DFT results

| crystal | system | functional | remark | result |
|---|---|---|---|---|
| vacant Si site near the boundary between Si2N2O and a Si(001) substrate | 5.0 Å on the Si side of interface 2, site bonded to 4 Si atoms | HSE06 | one site in one model | total spin magnetisation in charge state -1 1 μB; nearest Si–Si spacing across the vacancy for q = -1 2.60 Å; largest local magnetic moment by Hirshfeld analysis, on Si, charge state -1 0.23 μB |
| Ge on Si's site with added H near the interface of nitrided SiO2 on the polar faces of 4H-SiC | nitrided SiO2/4H-SiC interface 1 (Si face, (0001)), 3.2 Å into the 4H-SiC | HSE06 | one site in one model | total spin magnetisation in charge state -1 0.00 μB |
| a Si dangling bond (backed by three N) with added O near the interface of Si3N4 on the polar faces of GaN | 1.0 Å into the amorphous Si3N4 from interface 2, the N face, (000-1), of GaN against Si3N4 | HSE06 | one site in one model; the passivant also bonds to other atoms; its rebonding leaves an atom further out short of a bond | total spin magnetisation in charge state +1 0.00 μB; d(O–Si), shortest bond of the O atom, q = +1 1.687 Å; intrinsic atomic orbital (IAO) partial charge of O in charge state +1 -0.89 e |
| a Ga vacancy near the interface of Al2SiO5 on GaN(0001) | 3.5 Å into the GaN from interface 1, the Ga face, (0001), of GaN against Al2SiO5, at a site bonded to 4 N | HSE06 | one site in one model; the defect moves or rebonds away from this site | total spin magnetisation in charge state +3 0.00 μB; nearest N–N spacing across the vacancy for q = +3 1.52 Å |
| an O vacancy with added Se near the interface of amorphous SiO2 on amorphous InGaZnO4 | 0.8 Å into the amorphous InGaZnO4 from interface 1 | HSE06 | one site in one model | total spin magnetisation in charge state +3 1 μB; d(Se–O), shortest bond of the Se atom, q = +3 1.744 Å; intrinsic atomic orbital (IAO) partial charge of Se in charge state +3 0.66 e; largest local magnetic moment by Hirshfeld analysis, on Se, charge state +3 0.62 μB |